Simulation summary

surface-hydroxylated m-HfO<sub>2</sub>(001) (7.6 OH_br/nm²), surface O atom (bonded to H and 2 Hf, and to Si of the adsorbate; 0.2 Å above the adsorbate-free surface's top heavy atom) beside the adsorbed product of the step O-H* + Si2Cl6 → O-Si(SiCl3)Cl2* + HCl (SiCl3 = trichlorosilyl), coverage 0.95 × 10¹⁴ cm⁻² by r²SCAN ΔSCF on r²SCAN+rVV10 geometries (remark: its lab check passed, but had no case like this; the product may have lower forms) → O 1s core-level binding energy (CLBE, from the surface's pre-adsorption vacuum level, aligned to one measured peak) 537.87 eV, E<sub>B</sub>(O 1s) − E<sub>B</sub>(substrate O 1s) 2.57 eV, initial-state O 1s chemical shift referenced to the substrate signal 1.59 eV, final-state (screening) contribution to the O 1s binding energy shift from the substrate line 0.98 eV